GeSi2C3 [P3m1] | PET-OMAD-S (machine-learned potential) (remark: doubtful: it includes the strain energy of another functional's geometry) | formation enthalpy 0.52 eV/atom